Simulation summary

formula  space group  system  theory  remark  ionization potential (IP) [eV]
CsLi2Cl3(110) surface  Cmcm, #63  14.6 Å film  DFT-PBEsol  -  6.96
Sb2SSeTe  -  sheet  DFT-PBEsol  doubtful  5.14